First-principles data

PET-OMAD-S (machine-learned potential) predicts that Ta2W3 [P4/mmm] has a minimum optical phonon frequency ω_min at the Γ point (imaginary modes negative) of 43.27 cm^-1.
SevenNet-l3i5 (machine-learned potential) predicts that Ru2NiCu [P4/mmm] has a minimum optical phonon frequency ω_min at the Γ point (imaginary modes negative) of 79.17 cm^-1.
DFT-HSE06 gives Pt substituting for Ta in wolframite InTaO4 [P2/c] (25% Pt) an a-axis length of 4.805 Å, a b of 5.769 Å, a c lattice constant of 5.203 Å, an average distance from the dopant site to its 6 nearest neighbors of 1.973 Å and a volume change per atom of -0.437 %.
DFT-PBEsol predicts that the (101) La4PdNi surface [P4/mcc] (9.5 Å film) has a workfunction of 2.82 eV.